Simulation summary

DFT-r2SCAN run on InAs (space group F-43m) doped with 2.8×10²⁰ cm⁻³ Ge occupying 1.56% of the As sublattice, r2SCAN+rVV10-optimized lattice of the undoped material, ordered uncharged dopants (remark: the same calculation in HSE06 missed its lab check) finished: change from spin-orbit coupling in the optical effective mass (undoped host with as many holes in rigid bands) = 21 %
DFT-r2SCAN run on heavily Sn-doped GaN (P6₃mc) at a doping level of 9.2×10²⁰ cm⁻³ (2.08% of Ga replaced), periodic neutral impurities, r2SCAN lattice of the undoped host (remark: the same calculation in HSE06 missed its lab check) finished: change from spin-orbit coupling in the optical effective mass (undoped host with as many electrons in rigid bands) = 0.0 %
DFT-r2SCAN run on 4H-SiC:B (P63mc, [B] = 1.0×10²¹ cm⁻³, 2.08% of Si sites), periodic array of neutral dopants, site beside 4 C (hexagonal), at the undoped r2SCAN lattice, site symmetry 3m (remark: the same calculation in HSE06 missed its lab check; another form is close in energy, and other methods may prefer it) finished: change from spin-orbit coupling in the optical effective mass (undoped host with as many holes in rigid bands) = 0.0 %
DFT-r2SCAN run on niobium-doped In2O3 (Ia-3) with [Nb_In] = 1.9×10²¹ cm⁻³ (6.25% of that sublattice), periodic array of neutral dopants, site beside 6 O, at the undoped r2SCAN lattice, site symmetry 2 (remark: the same calculation in HSE06 missed its lab check; another form is close in energy, and other methods may prefer it) finished: change from spin-orbit coupling in the optical effective mass (undoped host with as many electrons in rigid bands) = 0.0 %
DFT-r2SCAN run on heavily In-doped ZnO (P6₃mc) at a doping level of 5.9×10²⁰ cm⁻³ (1.39% of Zn replaced), periodic neutral impurities, r2SCAN lattice of the undoped host (remark: the same calculation in HSE06 missed its lab check) finished: change from spin-orbit coupling in the optical effective mass (undoped host with as many electrons in rigid bands) = 0.0 %
DFT-r2SCAN run on ZnO (P63mc) with Hf on 1.39% of the Zn sites (5.9×10²⁰ cm⁻³), periodic array of neutral dopants, at the undoped r2SCAN lattice (remark: the same calculation in HSE06 missed its lab check) finished: change from spin-orbit coupling in the optical effective mass (undoped host with as many electrons in rigid bands) = 0.0 %
DFT-r2SCAN run on P63mc ZnO containing 1.2×10²¹ cm⁻³ of Y_Zn substitutional defects (2.78% of Zn sites), periodic neutral impurities, r2SCAN lattice of the undoped host (remark: the same calculation in HSE06 missed its lab check) finished: change from spin-orbit coupling in the optical effective mass (undoped host with as many electrons in rigid bands) = 0.0 %
DFT-r2SCAN run on SiGe (space group F-43m) doped with 7.3×10²⁰ cm⁻³ Al occupying 3.12% of the Si sublattice, neutral dopants arranged periodically in an ordered alloy, cell fixed to the undoped r2SCAN cell (remark: the same calculation in HSE06 missed its lab check) finished: change from spin-orbit coupling in the optical effective mass (undoped host with as many holes in rigid bands) = 8 %
DFT-r2SCAN run on SiGe (F-43m) with Sb on 6.25% of the Ge sites (1.5×10²¹ cm⁻³), ordered alloy, periodic array of neutral dopants, at the undoped r2SCAN lattice (remark: the same calculation in HSE06 missed its lab check) finished: change from spin-orbit coupling in the optical effective mass (undoped host with as many electrons in rigid bands) = 0.0 %
DFT-r2SCAN run on Si (Fd-3m) doped with 1.56 at.% substitutional As (7.7×10²⁰ cm⁻³), periodic neutral impurities, r2SCAN lattice of the undoped host (remark: the same calculation in HSE06 missed its lab check) finished: change from spin-orbit coupling in the optical effective mass (undoped host with as many electrons in rigid bands) = 0.0 %
DFT-r2SCAN run on P63mc ZnO containing 1.2×10²¹ cm⁻³ of Ti_Zn substitutional defects (2.78% of Zn sites), periodic neutral impurities, r2SCAN lattice of the undoped host (remark: the same calculation in HSE06 missed its lab check) finished: change from spin-orbit coupling in the optical effective mass (undoped host with as many electrons in rigid bands) = 0.0 %
DFT-r2SCAN run on heavily tungsten-doped β-Ga2O3 (C2/m) with dopants occupying 8.33% of the gallium sites (3.2×10²¹ atoms/cm³), periodic array of neutral dopants, site beside 6 O, at the undoped r2SCAN lattice, site symmetry m (remark: the same calculation in HSE06 missed its lab check; dopant states pin the Fermi level, so the carrier count is an estimate) finished: change from spin-orbit coupling in the optical effective mass (undoped host with as many electrons in rigid bands) = 0.0 %
DFT-r2SCAN run on InAs (space group F-43m) doped with 6.6×10²⁰ cm⁻³ Zn occupying 3.7% of the In sublattice, r2SCAN+rVV10-optimized lattice of the undoped material, ordered uncharged dopants (remark: the same calculation in HSE06 missed its lab check) finished: change from spin-orbit coupling in the optical effective mass (undoped host with as many holes in rigid bands) = 23 %
DFT-r2SCAN run on GaAs (F-43m) with Te on 6.25% of the As sites (1.4×10²¹ cm⁻³), periodic array of neutral dopants, at the undoped r2SCAN lattice (remark: the same calculation in HSE06 missed its lab check) finished: change from spin-orbit coupling in the optical effective mass (undoped host with as many electrons in rigid bands) = 0.0 %
DFT-r2SCAN run on heavily hafnium-doped β-Ga2O3 (C2/m) with dopants occupying 4.17% of the gallium sites (1.6×10²¹ atoms/cm³), periodic array of neutral dopants, site beside 6 O, at the undoped r2SCAN lattice, site symmetry m (remark: the same calculation in HSE06 missed its lab check) finished: change from spin-orbit coupling in the optical effective mass (undoped host with as many electrons in rigid bands) = 0.0 %
DFT-r2SCAN run on InP (space group F-43m) doped with 6.1×10²⁰ cm⁻³ S occupying 3.12% of the P sublattice, r2SCAN+rVV10-optimized lattice of the undoped material, ordered uncharged dopants (remark: the same calculation in HSE06 missed its lab check) finished: change from spin-orbit coupling in the optical effective mass (undoped host with as many electrons in rigid bands) = 1 %
r2SCAN on r2SCAN+rVV10 geometries run on 2H-phase MoS2 (P63/mmc) with 6.25% substitution of P for S (dopant density 2.3×10²¹ cm⁻³), charge-neutral periodic doped supercell of the layered bulk, at the pristine r2SCAN+rVV10 lattice parameters (remark: the same calculation in HSE06 missed its lab check) finished: change from spin-orbit coupling in the optical effective mass (undoped host with as many holes in rigid bands) = 0.0 %
r2SCAN on r2SCAN+rVV10 geometries run on 2H-MoS2 (P63/mmc) with V on 2% of the Mo sites (3.7×10²⁰ cm⁻³), bulk layered crystal, periodic array of neutral dopants, at the undoped r2SCAN+rVV10 lattice (remark: the same calculation in HSE06 missed its lab check) finished: change from spin-orbit coupling in the optical effective mass (undoped host with as many holes in rigid bands) = 0.0 %
DFT-r2SCAN run on P-doped 3C-SiC (F-43m, 4.5×10²⁰ cm⁻³, 0.926% of Si sites substituted), periodic neutral impurities, r2SCAN lattice of the undoped host (remark: the same calculation in HSE06 missed its lab check) finished: change from spin-orbit coupling in the optical effective mass (undoped host with as many electrons in rigid bands) = 0.0 %
DFT-r2SCAN run on Si3Ge (space group P-4m2) in which Al replaces 1.04% of the Si atoms (3.8×10²⁰ cm⁻³), ordered alloy, periodic array of neutral dopants, site beside 2 Si and 2 Ge, at the undoped r2SCAN lattice, site symmetry mm2 (remark: the same calculation in HSE06 missed its lab check; another form is close in energy, and other methods may prefer it) finished: change from spin-orbit coupling in the optical effective mass (undoped host with as many holes in rigid bands) = 8 %
DFT-r2SCAN run on heavily zirconium-doped β-Ga2O3 (C2/m) with dopants occupying 8.33% of the gallium sites (3.2×10²¹ atoms/cm³), periodic array of neutral dopants, site beside 6 O, at the undoped r2SCAN lattice (remark: the same calculation in HSE06 missed its lab check) finished: change from spin-orbit coupling in the optical effective mass (undoped host with as many electrons in rigid bands) = 0.0 %
DFT-r2SCAN run on heavily F-doped ZnO (P6₃mc) at a doping level of 8.8×10²⁰ cm⁻³ (2.08% of O replaced), periodic neutral impurities, r2SCAN lattice of the undoped host (remark: the same calculation in HSE06 missed its lab check) finished: change from spin-orbit coupling in the optical effective mass (undoped host with as many electrons in rigid bands) = 0.0 %
DFT-r2SCAN run on heavily Mg-doped GaN (P6₃mc) at a doping level of 9.2×10²⁰ cm⁻³ (2.08% of Ga replaced), periodic neutral impurities, r2SCAN lattice of the undoped host (remark: the same calculation in HSE06 missed its lab check) finished: change from spin-orbit coupling in the optical effective mass (undoped host with as many holes in rigid bands) = 0.0 %
DFT-r2SCAN run on In2O3 in the Ia-3 structure with 2.08% substitution of O by F (9.5×10²⁰ cm⁻³), periodic neutral impurities, r2SCAN lattice of the undoped host (remark: the same calculation in HSE06 missed its lab check) finished: change from spin-orbit coupling in the optical effective mass (undoped host with as many electrons in rigid bands) = 0.0 %